Computed values

* zinc-blende boron nitride, complex of a substitutional C impurity at the N site and a substitutional C impurity at the N site, global-minimum configuration found for each charge state: DFT-HSE06 (remark: not checked against measurements) ε(+1/0) − E_VBM at ΔV/V = -1.5% (hydrostatic) 0.023 eV, ε(+1/0) − E_VBM at ΔV/V = +1.5% (hydrostatic) 0.105 eV, Fermi level above E_V at which the stable charge state changes between +1 and 0, for the lowest-energy defect orientation at +1% strain under uniaxial stress along [110] 0.024 eV
* Ta2N (P-31m), S trapped at a vacancy of Ta, S next to 5 Ta and 1 N, host N displaced off the lattice sites: DFT-r2SCAN q_Bader(S) -1.33 e, S Bader volume 17.8 Å³
* amorphous In-Zn-O with In:Zn = 1:5, In atom (bonded to 5 O at 2.13 to 2.18 Å), defect-free, melt-quenched sample 4: DFT-r2SCAN (remark: such values missed their lab check, which had only other elements; a learned potential made the glass) ¹¹⁵In NMR quadrupolar coupling parameter C_Q 158 MHz, quadrupole asymmetry parameter η 0.59
* cubic ruthenium monosilicide (Pm-3m, cubic), Rh solute, chemical potentials bounded by the elemental phases or spontaneous vacancy formation, competing compounds not considered: RPBE on r2SCAN geometries (remark: the same calculation in r2SCAN missed its lab check; this route is in doubt) equilibrium activation energy Q for diffusion via Ru vacancies in the Ru-rich limit, measured from its lowest-energy site 4.62 eV, activation energy for Si-vacancy-mediated diffusion at equilibrium under Ru-rich conditions, referenced to the most stable site 3.92 eV, activation energy for Ru-vacancy-mediated diffusion at equilibrium under Si-rich conditions, referenced to the most stable site 4.15 eV, equilibrium activation energy Q for diffusion via Si vacancies in the Si-rich limit, measured from its lowest-energy site 5.33 eV
* a 4-atom Zn cluster on bare θ-TaN(0001), ending in Ta, unreacted with the surface: r2SCAN+rVV10 (remark: this method missed its lab check; a larger cell may hold a lower, longer shape; the program warned about an electronic state; the slab's magnetism may be an artefact; the heaped form may be barely stable, or a saddle) heaped or upright minus flat-lying energy difference 1.29 eV
* F on N's site with added H near the interface of SiO2 on the polar faces of GaN, 3.2 Å into the GaN from interface 1, the Ga face, (0001), of GaN against SiO2: DFT-r2SCAN (remark: one site in one model; an unsure charge correction; its depth differs with its charge; the same calculation in HSE06 missed its lab check) energy of the +3/+1 transition level relative to the valence-band edge of GaN 0.90 eV
* amorphous In-Ga-O with In:Ga = 1:5, Ga atom (bonded to 4 O at 1.83 to 1.90 Å), defect-free, melt-quenched sample 6: DFT-r2SCAN (remark: such values missed their lab check; a learned potential made the glass) C_Q (e²qQ/h) of ⁷¹Ga 14.9 MHz, quadrupole asymmetry parameter η 0.85
* θ-Al2O3 (C2/m), Si on Al's site next to Si on Al's site, charge +1, spin 1/2, on the Al site with 4 O at a mean 1.77 Å and the Al site with 4 O at a mean 1.77 Å, about Cs symmetry, nucleus: Al with 6 O at 1.85 to 1.99 Å, 3.28 Å from the atom with the most spin, mean of 2 alike: PBEsol on HSE06 geometries (remark: this charge is never the stable one) ²⁷Al nuclear quadrupole coupling constant (NQCC) 4.16 MHz, Voronoi atomic spin population ρ 0.009 electrons
* adsorbed SiCl on CoSi(100) (mixed Co/Si termination, 13.7 Si/nm² preadsorbed), 1.17 nm² surface supercell: rev-vdW-DF2 (remark: the surface itself rearranges) shortest Si(adsorbate)–Si(surface) bond length 2.35 Å, intra-adsorbate Si–Cl bond length 2.09 Å
* Fd-3m Ge_(1−x)Mg_x with x = 1.56% (6.8×10²⁰ substitutional Mg atoms per cm³), non-SOC calculation, ordered array of neutral impurities, host at its undoped r2SCAN lattice constants, conduction band edge defined at L: TASK on r2SCAN geometries (remark: not checked against measurements) free-hole density normalized to the dopant density (p/N_dop) 2
* single Ni adatom on a free-standing WS2 (2H) monolayer at 2% biaxial compression: DFT-HSE06 (remark: such sites, shapes and spins missed their lab check) vertical distance of Ni above the outermost atomic plane, charge 0 0.99 Å, Ni Bader charge, charge state 0 0.29 e, net spin magnetic moment (q = -1) 1 μB, separation between the Ni atom and its closest neighbour, S, for q = -1 2.09 Å, vertical distance of Ni above the outermost atomic plane, charge -1 1.02 Å, Ni Bader charge, charge state -1 0.20 e
* interstitial H near the GeO2/Ge(110) interface, distance to interface 2 = 1.3 Å, in a-GeO2, CN(O) = 1 at q = +1, CN(O) = 1 at q = -1: HISS (remark: one site in one model; one charge is only metastable; the H stays a proton, with its electrons on the stack's own atoms; its depth differs with its charge; the same calculation in HSE06 missed its lab check) ε(+1/-1) − E_VBM, Ge 1.00 eV
* α-In2Se3-type monolayer of AlGaSe2Te with Se-Al-Te-Ga-Se stacking from the bottom, AbBaC-stacked polar form on the polar form's lattice, the polar form being the one with its fourfold metal below: DFT-PBEsol (remark: not checked against measurements; rough, as the gap is nearly or fully closed; the gap closes away from the polar form, so it's sensitive to the k-mesh; the polar form is unstable) total energy referenced to the polar state -29.16 meV per 5-atom cell
* β-silicon carbide, substitutional Ni impurity at the Si site, 3C polytype, charge -1, spin 3/2, about Td symmetry, nucleus: Si with 4 C at 1.88 to 1.89 Å, 6.16 Å from the atom with the most spin, mean of 12 alike: DFT-HSE06 Voronoi atomic spin population ρ 0.002 electrons, p-orbital spin population in the atom's PAW sphere 0.001 electrons
* hydrogenated amorphous silicon, with 10% H (modelled as H12Si108), reaction Si-Si + H2S → Si-SH + H-Si of one molecule with one Si-Si bond, at one 2.41 Å bond picked as typical, with the attacked Si bonded to 4 Si, and the leaving Si to 4 Si at angles of 90°, 107° and 118° to the bond, in the product: r2SCAN+rVV10 (remark: a learned potential made the glass) d(Si_attacked–Si_leaving) 3.48 Å, separation between the Si under attack and the incoming molecule's S 2.17 Å, d(S_molecule–H_transferred) 4.40 Å, distance between the leaving Si and the transferred H 1.51 Å
* HZO (Pc, monoclinic), complex of a substitutional Al impurity at the Hf site and a substitutional W impurity at the Hf site, polar orthorhombic phase, Hf and Zr in alternate (001) planes, charge 0, spin 1/2, about C1 symmetry, nucleus: W with 7 O at 1.89 to 2.29 Å, part of the defect and with the most spin: PBEsol on HSE06 geometries (remark: transition-metal guests' couplings missed their lab check; much of the isotropic part may be the PAW potential's error; the PAW potential made test molecules' isotropic parts too large; the orbital term is left out, and may be large; the isotropic part lacks core polarization) tungsten-183 isotropic HFCC -112 MHz
* cleavage of the Sn-O bond of a Sn(CH3)(OH)2-OSn(OH)2CH3 model cluster (tin-oxo resist) by the anion HF2⁻ in water, 3 extra explicit H2O, [etchant] = 1 M, incoming ligand coordinates to the metal first: ωB97M-V/SMD//B3LYP-D4 (remark: this method missed its lab check; includes the metal's uptake of water; the metal may hold too few waters; forms with a further bridge, which can be much lower, were left out) product complex (PC) electronic energy relative to infinitely separated reactants -132.2 kJ/mol
* oxygen-vacancy complex with 2 fluorine atoms near the interface of Al2O3-capped 4H-SiC(0001), 0.8 Å into the amorphous Al2O3 from interface 1, the Si face (0001) of 4H-SiC against Al2O3: DFT-HSE06 (remark: one site in one model; a lower structure may be missing; includes a wider rearrangement of the stack; not checked against measurements) binding energy (positive if bound) relative to 2 separate atoms of interstitial F 2.8 Å into the amorphous Al2O3 (Fermi level at the VBM of 4H-SiC) 2.77 eV
* adsorbate-free Cu (111) facet, C atom (in CH3; bonded to 3 H, and to 3 Cu of the surface) of the adsorbed product of the step InMe3 → InMe2* + Me*, θ = 1.14 nm⁻²: r2SCAN on r2SCAN+rVV10 geometries (remark: the product may have lower forms) ground-state q_Bader(C) -0.47 e, Q_Bader of C (final state, incl. core-hole charge) -1.20 e, gain in QTAIM electron population of the adsorbate due to the core hole (exaggerates the charge transfer) 0.67
* second TS in the aqueous Nb-O bond-breaking reaction between H3PO4 and the NbO(OH)2-ONbO(OH)2 cluster model of Nb2O5, 3 further explicit waters, etchant at 1 mol/L, a path on which the metal first binds the new group; at this point: Nb-O breaks: B3LYP-D4/C-PCM length of the Nb–O bond to the leaving group 3.449 Å, modulus of the imaginary frequency ω_i 59 cm-1
* Si0.5Ge0.5(100), with OH on each dimer's Si and H on its Ge, on alternate sides of the row, recoil ejection of Si(OH) from the surface, kick along the outward normal to the group Si(OH) as a whole, which has 2 Si-Ge and 1 Si-Si bonds to the surface and whose Si lies 2.13 Å below the highest atom, 1.22 nm² cell at 0 K, one trajectory after a recoil of 8.098 eV: r2SCAN molecular dynamics Si(OH) displacement along the outward normal at t = 103.3 fs 3.51 Å, Si(OH) displacement along the outward normal at t = 128.52 fs 4.02 Å
* hexagonal titanium diboride (P6/mmm, hexagonal), substitutional Os impurity at the Ti site: RPBE on r2SCAN geometries (remark: not checked against measurements; may not be converged with the cell's size) solution energy of Os relative to bulk Os and bulk Ti 4.30 eV
* Ga2S3 (monolayer, structure type α-In2Se3), in a form with sixfold metals and the middle anion off-centre, on the polar form's lattice: DFT (LDA) (remark: not checked against measurements) total energy referenced to the polar state 127.86 meV per 5-atom cell
* hydrogenated amorphous carbon (a-C:H) with 36% H (modelled as C96H54), reaction C=C + HCl → C(Cl)-CH of one molecule with one C=C bond, at one 1.34 Å bond picked for a low transition state, with the attacked C bonded to 3 C, and the double bond's other C to 1 H and 2 C at angles of 110° and 126° to the bond: r2SCAN+rVV10 (remark: this method missed its lab check on reaction energies; the glass is a bond-switching model) Gibbs free energy of reaction at 25 °C with each gas at 1 bar 0.04 eV, Gibbs free energy of reaction at 400 °C with each gas at 1 bar 0.67 eV, Gibbs free energy of reaction at 900 °C with each gas at 1 bar 1.49 eV
* fluorine interstitial (F_i) in a-In-Ga-Zn-O with In:Ga:Zn = 1:3:2, averaged over sites: DD-PBE0 + transition-state theory with r2SCAN prefactors (remark: a learned potential made the glass; not checked against measurements; a lower hop is often missed; one hop doesn't show how mobile it is) log10 of the F hopping rate in s⁻¹ over the lowest barrier, charge state -1, at 100 °C -2.7, log10 of the F hopping rate in s⁻¹ over the lowest barrier, charge state -1, at 250 °C 1.8, log10 of the F hopping rate in s⁻¹ over the lowest barrier, charge state -1, at 400 °C 4.3
* amorphous oxide with a metal composition of In:Ga:Zn = 3:1:1, O atom (bonded to 3 In; to 3 In and 1 Ga without the defect; 3.40 Å from the defect) at interstitial H (charge +1; as a hydroxyl; nearest metals In at 2.4 Å, Zn at 2.6 Å, In at 2.6 Å, In at 2.9 Å and Ga at 3.0 Å): DFT-r2SCAN (remark: not checked against measurements; a learned potential made the glass; without the cell's charged background, about 0.2 eV higher per unit of positive charge; with the core hole its sign may differ) initial-state chemical shift of the O 1s binding energy from its mean in the defect-free film 0.12 eV, ΔE_B(O 1s, initial state) with respect to the same site in the defect-free cell -0.03 eV
* gaseous In(CH2SiMe3)Cl2, name: dichloro(trimethylsilylmethyl)indium: G0W0@ωB97X-D3(BJ)//ωB97X-D3(BJ) binding energy of occupied level 1 counted down from the HOMO, degenerate levels counted once 10.2 eV
* Al(C2H5)Cl2* dissociation into AlCl2* and C2H5* on the Al/Ru-terminated RuAl(110) surface: harmonic transition-state theory on r2SCAN+rVV10//rev-vdW-DF2 (remark: the same calculation in rev-vdW-DF2 missed its lab check on barriers; the slab's lower magnetic state isn't used) log10 k_fwd (s⁻¹) at 200 °C 8.4, log10 k_fwd (s⁻¹) at 300 °C 9.2, log10 k_fwd (s⁻¹) at 400 °C 9.7, log10 of the reverse rate constant in s⁻¹ at 300 °C, per site at unit coverages 8.5, log₁₀ of the surface reaction probability per collision from the gas phase at 300 °C 0.0
* (101) face of α-cristobalite (SiO2) bearing 4.9 single silanols (≡Si–OH) per square nanometre, reaction Zr-O-H* + InMe3 → Zr-O-InMe2* + CH4 (next cycle's ligand exchange; following O-H* + ZrCl4 → O-ZrCl3* + HCl and then O-ZrCl3* + H2O → O-ZrCl2(OH)* + HCl and then O-ZrCl2(OH)* + H2O → O-ZrCl(OH)2* + HCl and then O-ZrCl(OH)2* + H2O → O-Zr(OH)3* + HCl; the grafted Zr is bonded to one O and one OH of the surface), 1.63 nm² surface cell: HSE06-D3(BJ)//r2SCAN+rVV10 (remark: other bonds change too) computed band gap of the thin slab after the reaction step (surface states included, any gas-phase product removed) 5.75 eV, vacuum-aligned highest occupied eigenvalue of the slab in the final state without any gas-phase product -6.94 eV, post-reaction slab LUMO (vs. vacuum, any volatile product removed) -1.19 eV
* amorphous In-Zn-O with In:Zn = 1:1, O atom (bonded to 1 In and 3 Zn; 2.67 Å from the defect) at an O vacancy holding two H (charge 0; as two H on metals; the missing O was bonded to 3 In; nearest metals In at 1.9 Å, In at 2.3 Å, In at 2.4 Å, Zn at 3.2 Å and Zn at 3.3 Å): HSE06 on r2SCAN geometries (remark: such values missed their lab check; a learned potential made the glass; includes a lasting rearrangement of the glass) ¹⁷O C_Q 1.21 MHz
* beta-gallium(III) oxide, substitutional Na impurity at the Ga site, Ga site with O coordination number 6 and average bond distance 2.00 Å, supercell moment 0 μB for charge 0, 1 μB for charge -1: DFT-r2SCAN (remark: the spin is unsure) ΔQ (0/-1) 5.92 amu^½ Å, largest atomic displacement between the 0 and -1 charge states 0.81 Å
* amorphous Ga-Zn-O with Ga:Zn = 1:5, Zn atom (bonded to 4 O; to 5 O without the defect; 3.92 Å from the defect) at an O vacancy (charge 0; the missing O was bonded to 2 Ga and 1 Zn; nearest metals Ga at 1.5 Å, Ga at 1.5 Å, Zn at 2.1 Å, Zn at 3.0 Å and Zn at 3.4 Å): LAK on r2SCAN geometries (remark: such values missed their lab check; a learned potential made the glass) ⁶⁷Zn C_Q -33.7 MHz